Compound; Symmetry; System; Method; Remark; Result
Hf2VNi3; R-3m; -; LDA; -; mean density of states in a window of roughly ±0.2 eV centred on EF 1.137 states/eV per atom
fluorite-type PtSn2; Fm-3m; +2.25% shear strain between [110] and [001]; HSE06; -; "mean density of states in a window of roughly ±0.2 eV centred on EF 0.273 states/eV per atom; average electron speed at the Fermi level 10.47 10⁵ m/s; E(ε) − E(0) 1.327 meV per atom; shear stress τ 0.821 GPa"
tetragonal Li4Au3Sb; I4/mmm; -; HSE12s; -; mean density of states in a window of roughly ±0.2 eV centred on EF 0.168 states/eV per atom
orthorhombic WIr5Pd2; Fmmm; on the lattice of WPt5Pd2; LDA; -; mean density of states in a window of roughly ±0.2 eV centred on EF 0.940 states/eV per atom
tetragonal La2Ir3GaSi4; P-4m2; at 1.5 GPa; BEEF-vdW; -; mean density of states in a window of roughly ±0.2 eV centred on EF 0.643 states/eV per atom
LaCuO3; Pm-3m; -; PBEsol; -; mean density of states in a window of roughly ±0.2 eV centred on EF 0.225 states/eV per atom
tetragonal SnHg4SeTe4; I4/mmm; -; r2SCAN; -; mean density of states in a window of roughly ±0.2 eV centred on EF 0.434 states/eV per atom
orthorhombic HfIrCu; Cmcm; -; r2SCAN; -; "mean density of states in a window of roughly ±0.2 eV centred on EF 0.561 states/eV per atom; Hill-averaged shear modulus GH 69.45 GPa; Hill-averaged Young's modulus 186.4 GPa; Hill-averaged Poisson ratio 0.342; vL (polycrystal) 4.394 km s⁻¹; speed of sound (shear waves, polycrystal) 2.154 km s⁻¹"
tetragonal Zr2MnZn; P4/mmm; -; mBEEF; -; "mean density of states in a window of roughly ±0.2 eV centred on EF 0.734 states/eV per atom; average electron speed at the Fermi level 3.527 10⁵ m/s"
tetragonal CrB; I41/amd; -; PBEsol; -; mean density of states in a window of roughly ±0.2 eV centred on EF 0.529 states/eV per atom
RuPtAgAl; F-43m; -; PBEsol; doubtful: the average over energy may be far from the value at the Fermi level itself, and can even change the other way; mean density of states in a window of roughly ±0.2 eV centred on EF 1.139 states/eV per atom
hexagonal Sc2HfO; P63/mmc; -; HSEsol; -; mean density of states in a window of roughly ±0.2 eV centred on EF 0.587 states/eV per atom
cubic copper(I) hexafluoroantimonate; Fm-3m; -; SCAN; -; "mean density of states in a window of roughly ±0.2 eV centred on EF 0.286 states/eV per atom; maximum spin magnetic moment on a single atom 0.144 μ_B"
tetragonal In5GeS4; I4/m; -; LDA; -; mean density of states in a window of roughly ±0.2 eV centred on EF 0.258 states/eV per atom
monoclinic NbPtS4; P2/m; -; rVV10; -; mean density of states in a window of roughly ±0.2 eV centred on EF 0.625 states/eV per atom
YRu2Zn3; P6/mmm; -; WC; -; mean density of states in a window of roughly ±0.2 eV centred on EF 0.741 states/eV per atom